Simulation summary

At the DFT (LDA) level, cubic perovskite BaMoO3 (Pm-3m) shows a mean density of states in a window of roughly ±0.4 eV centred on E_F of 0.403 states/eV per atom.